Computed values

According to HSE06 hybrid DFT, a neutral Te-site vacancy (V_{Te}) (site 3 of 4) in Mo₂NbSe₂Te₄ (#156) (vs. pure elements, 36 atoms/cell) (remark: doubtful: it includes the strain energy of another functional's geometry) has a formation enthalpy of 2.70 eV.